| crystal | symmetry | system | functional | result |
|---|---|---|---|---|
| AlGe2Sb | I-42d | +0.8% biaxial strain in the (001) plane | DFT (r2SCAN) | energy relative to the unstrained cell 1.072 meV/atom; mean in-plane stress, positive in tension 0.805 GPa |
| Al4NSb3 | I-42m | +4.5% uniaxial strain along [110] | MACE-MPA-0 (machine-learned potential) | energy relative to the unstrained cell 10.18 meV/atom; uniaxial stress, positive in tension 3.063 GPa |
| Bi4MgO8 | P-1 | -1% biaxial strain in the (001) plane | PET-OMAD-S+D3(BJ) (machine-learned potential) | energy relative to the unstrained cell 1.676 meV/atom; mean in-plane stress, positive in tension -1.883 GPa |
| Na2KSb | Fm-3m | -1.6% biaxial strain in the (001) plane | PET-MAD-S 1.6 (machine-learned potential) | energy relative to the unstrained cell 1.939 meV/atom; mean in-plane stress, positive in tension -0.680 GPa |
| MgGeO3 ilmenite | - | -3% uniaxial strain along [0001] | AM05 | energy relative to the unstrained cell 7.767 meV/atom; uniaxial stress, positive in tension -8.090 GPa |
| CdPt4Ba | F-43m | -1% biaxial strain in the (001) plane | PET-MAD-S 1.6 (machine-learned potential) | energy relative to the unstrained cell 2.298 meV/atom; mean in-plane stress, positive in tension -1.914 GPa |
| GeSi7 | Pmm2 | +3% uniaxial strain along [001] | MACE-MPA-0 (machine-learned potential) | energy relative to the unstrained cell 5.057 meV/atom; uniaxial stress, positive in tension 2.721 GPa |
| BN | Fmm2 | +6.75% shear strain between [001] and [100] | DFT (LDA) | energy relative to the unstrained cell 43.46 meV/atom; shear stress 23.53 GPa |
| rhombohedral ZnIn2S4 | R3m | +1.5% biaxial strain in the (0001) plane, other dimensions held | r2SCAN+D3(BJ) | energy relative to the unstrained cell 4.901 meV/atom; mean in-plane stress, positive in tension 2.242 GPa |
| NaK3Cs2H4F2 | C2 | +1.5% biaxial strain in the (001) plane, other dimensions held | DFT (PBEsol) | energy relative to the unstrained cell 1.271 meV/atom; mean in-plane stress, positive in tension 0.577 GPa |
| AgBiOSe | P4/nmm | +3% biaxial strain in the (110) plane | SevenNet-l3i5+D3(BJ) (machine-learned potential) | energy relative to the unstrained cell 13.03 meV/atom; mean in-plane stress, positive in tension 3.630 GPa |
| alpha-Zn2V2O7 | C2/c | +1% biaxial strain in the (001) plane | DFT (r2SCAN) | energy relative to the unstrained cell 0.803 meV/atom; mean in-plane stress, positive in tension 0.972 GPa |
| GaCu2BS4 | I-4 | +4.5% uniaxial strain along [100], other dimensions held | r2SCAN+SOC | energy relative to the unstrained cell 14.01 meV/atom; uniaxial stress, positive in tension 5.976 GPa |
| β-Si3N4 | - | +1% uniaxial strain along [0001] | DFT (r2SCAN) | energy relative to the unstrained cell 1.678 meV/atom; uniaxial stress, positive in tension 5.149 GPa |
| Ga2AsSb | P3m1 | +1.2% uniaxial strain along [11-20] | DFT (r2SCAN) | energy relative to the unstrained cell 1.000 meV/atom; uniaxial stress, positive in tension 1.044 GPa |
| AuLiH2 | R-3m | -3% uniaxial strain along [11-20] | PBEsol0 | energy relative to the unstrained cell 1.643 meV/atom; uniaxial stress, positive in tension -1.792 GPa |